## α-Al2O3 [#167], defect pair of calcium at the aluminum position and carbon at the aluminum position (Ca_Al–C_Al), charge -3, C1 symmetry, further mode above the host's phonon bands: the only one, largest on a C with 2 O, 1 Al and 1 Ca as neighbours
r²SCAN results
harmonic wavenumber: 908 cm-1

## the reaction IrCp(CO)2* + O* → Ir(cyclo[CCHCHCHCH])(CO)2* + OH* on Ir(111) precovered with 7.4 O per nm², 1.61 nm² cell
rev-vdW-DF2 results
C-H distance in the transition state (breaking bond): 1.27 Å
H-O distance in the transition state (forming bond): 1.27 Å
magnitude of the transition state's imaginary frequency (rigid slab): 854 cm-1
net Bader charge on the adsorbate in the transition state: -0.36 e
zero-point correction to the forward barrier: -0.14 eV

## dissociation of Al(CH3)3* into Al(CH3)2* and CH3* on the Mo(321) surface precovered with CH3 at 7.2 nm⁻², A = 1.11 nm²
RPBE//rev-vdW-DF2 results
remark: it may split as it lands; the saddle has no imaginary mode on a rigid slab; the layer rearranges into a higher form than its reference, and a lower one may exist; the search may have missed a lower arrangement of the layer; the reactant is unbound in this method, so this means little
activation barrier from the adsorbed reactant: 2.00 eV

## a shorted capacitor of polar (Pca21) Hf0.5Zr0.5O2 (111) between Pt(111) electrodes, 6 cation planes thick, ordered alloy, fcc Pt strained to fit the film, abrupt single-domain model, polarization counted from cubic fluorite, with La in place of all the outermost cations and 1/2 O removed for each outermost cation at its top interface, polarized away from the top interface
PBEsol with a finer k-mesh on r2SCAN+rVV10 geometries results
remark: the same calculation in HSE06 missed its lab check
electron barrier (interface that the polarization points away from): 3.02 eV
electron barrier (interface that the polarization points toward): 2.05 eV
hole barrier (interface that the polarization points away from): 0.90 eV
hole barrier (interface that the polarization points toward): 1.87 eV

## Ta(CH3)3Cl2* → Ta(CH3)3Cl* + Cl* on Al-terminated Al3Ta(110) with 17.2 Al/nm² preadsorbed, A = 1.4 nm²
r2SCAN+rVV10//rev-vdW-DF2 results
remark: the same calculation in rev-vdW-DF2 missed its lab check on clean surfaces' barriers; it binds differently on the clean surface
energy of the transition state less that on the clean surface, both relative to the gas: 0.10 eV

## Σ5 (310)[001] STGB in fcc Cu, cutoff 520 eV, 40-site bicrystal, shortest transverse dimension 3.6 Å, GBs spaced 12 Å, strained in tension along the normal at 0 K with transverse lattice vectors frozen
RPBE results
remark: not checked against measurements; usually a few % past an instability
ideal tensile strength (the highest normal stress): 12.8 GPa

## splitting of H2* into 2 H* on Si-terminated NiSi2(111) with Si precoverage of 13.0 per nm², A = 1.15 nm²
rev-vdW-DF2 results
remark: this method missed its lab check on clean surfaces' barriers; the surface itself rearranges
activation barrier from the adsorbed reactant: 0.59 eV
reverse activation barrier from the separately adsorbed products: 1.14 eV
energy of the transition state relative to the gas-phase reactant: 0.51 eV

## gaseous Hf(NH2)3, name: triamidohafnium
binary-encounter-Bethe (BEB) theory on G0W0 levels//ωB97X-D3(BJ) results
remark: not checked against measurements
peak total electron-impact ionization cross section: 14.7 Å²
electron energy at the peak of the ionization cross section: 68 eV

## gas-phase dissociation PtCpMe3⁺ → PtCpMe2⁺ + CH3
ωB97M-V//ωB97X-D3(BJ) results
remark: not checked against measurements
dissociation energy at 0 K: 1.48 eV

## HfO2 [Pca21], C on O's site next to Y on Hf's site, charge 0, spin 1/2, on the O site with 4 Hf at a mean 2.18 Å, about C1 symmetry, nucleus: Hf with 6 O at 2.03 to 2.23 Å and 1 C at 2.21 Å, 2.21 Å from the atom with the most spin
HSE06 results
remark: the electron may be partly the host's own
net spin on the atom (in its Voronoi cell): -0.002 electrons
net d spin on the atom (in its PAW sphere): -0.004 electrons

## the reaction Ru(OH)* + H* → Ru* + H2O* on Al/Ru-terminated RuAl(110)
RPBE//rev-vdW-DF2 results
remark: the saddle is only one stage's, and another may be higher; DFT didn't follow the whole path
activation barrier from the separately adsorbed reactants: 1.49 eV

## F-terminated Si(111) (one F per surface Si atom), etch step (*Si)2SiF2 + Br2(g) → (*Si)SiBrF2 + *SiBr (Br2 breaking the Si-Si back bond; once the site has reacted with 1 F2), in-plane cell area of 1.15 nm²
rev-vdW-DF2//r2SCAN+rVV10 results
remark: not checked against measurements; an adsorbed atom starts beneath the surface; other bonds change too
reaction energy (from the separated reactants to the product): -1.03 eV
reaction energy (from the separated reactants to the product, at the best site found): -1.13 eV

## wurtzite AlN, defect pair of titanium at the aluminum position and silicon at the aluminum position (Ti_Al–Si_Al), charge -1, spin 3/2, about C1 symmetry, nucleus: Ti with 4 N at 2.07 to 2.24 Å, part of the defect and with the most spin
HSE06 results
net spin on the atom (in its Voronoi cell): 1.866 electrons
net s spin on the atom (in its PAW sphere): 0.020 electrons
net p spin on the atom (in its PAW sphere): 0.038 electrons
net d spin on the atom (in its PAW sphere): 1.557 electrons

## wurtzite ZnO [#186], defect pair of lithium at the zinc position and lithium at the zinc position (Li_Zn–Li_Zn), charge -1, spin 1/2, about C1 symmetry, nucleus: Li with 3 O at 1.88 to 1.90 Å, part of the defect, 2.49 Å from the atom with the most spin
HSE06 results
principal ⁷Li hyperfine value (smallest in size): 1.53 MHz
principal ⁷Li hyperfine value (middle in size): -5.10 MHz
principal ⁷Li hyperfine value (largest in size): -5.12 MHz

## aqueous equilibrium [Ce(H2O)8]³⁺ + CH3O3S⁻ ⇌ [Ce(CH3O3S)(H2O)8]²⁺, ligand, in any protonation state: methanesulfonate
PBE0-D3(BJ)/SMD//B3LYP-D4 with 12 explicit outer waters results
remark: the same calculation in ωB97M-V/SMD missed its lab check; the method's mean absolute error on like measurements is 3.3 log units
log10 of the binding constant at 25 °C: 1.1

## amorphous indium gallium zinc oxide with an atomic ratio of In:Ga:Zn = 5:1:3, In atom (bonded to 6 O; 3.81 Å from the defect) at an O vacancy holding one H (charge -1; as H on metal; the missing O was bonded to 2 In, 1 Ga and 1 Zn; nearest metals Ga at 1.8 Å, In at 2.1 Å, In at 2.2 Å, Zn at 2.2 Å and In at 3.5 Å)
r²SCAN results
remark: such values missed their lab check, which had only other elements; a learned potential made the glass; it may ionize in a larger cell; metals trap two of the electrons, and in HSE06 such forms are almost never as stable as charge +1
quadrupole coupling C_Q of ¹¹⁵In: -170 MHz
field-gradient asymmetry η: 0.84